Computed values

Calculations on the GeSi₃(100) surface (space group Pmmn) (11.7 Å film, hydrogen-capped) with LDA yield an ionization potential of 4.67 eV.
With PBEsol, we obtain for SnSiTe₃ (space group P1̄) a lattice constant a of 4.154 Å, a lattice constant b of 7.716 Å and a lattice constant c of 10.43 Å.
Calculations on a neutral Moᵢ center in TaWMo₂Se₈ (space group Cm) (24-atom cell, from the pure elements) with OFR2 (remark: doubtful: it includes the strain energy of another functional's geometry) yield a defect formation energy of 1.55 eV.
Calculations on the MnZrS₃(100) surface (space group P2₁/m) (13.9 Å film) with HLE17 yield a density of states within about 0.2 eV of the Fermi level of 0.251 states/eV per atom, a spin polarisation near the Fermi level of 36.42 % and a largest spin moment on one atom of 4.480 μB.
Calculations on the VAlF₅(001) surface (space group Immm) (3.8 Å film) with HSEsol yield a largest spin moment on one atom of 2.513 μB.
With BEEF-vdW, we obtain for MnFe₇ (space group I4/mmm) (remark: doubtful: it includes the strain energy of another functional's geometry) an energy of formation of 0.06 eV per atom.
Calculations on a neutral Ga-on-Pd antisite in PdGa4Al (space group I4/mcm) (24-atom cell, from the pure elements) with r2SCAN+rVV10+SOC (remark: doubtful) yield a defect formation energy of 2.70 eV.
With PBEsol, we obtain for NbCo₃NiAg (space group R3m) a net moment of 0.38 μB per atom.